Computed values

freestanding (001)-oriented Hf₀.₅Zr₀.₅O₂ thin film 6 cation layers thick, cut from the ferroelectric orthorhombic Pca2_1 phase, after uptake of 1 HF on each of the two surfaces of a 26 Å² cell, polar axis [001], Hf and Zr occupying alternate planes, face polarity assigned from the original cut by r2SCAN+rVV10 (remark: not checked against measurements; the film left that phase as it relaxed, and what it became depends on the search) => mean bond length of F bound to 1 cation (at the polarization's negative face) 1.97 Å, mean Bader charge of F bound to 1 cation (at the polarization's negative face) -0.74 e, mean cation–O bond length for 2-coordinate O on the negatively polarized surface 1.96 angstrom, average net Bader charge of O with 2 cation neighbors at the P− surface -1.20 e, mean cation–O bond length for 4-coordinate O on the negatively polarized surface 2.19 angstrom, average net Bader charge of O with 4 cation neighbors at the P− surface -1.37 e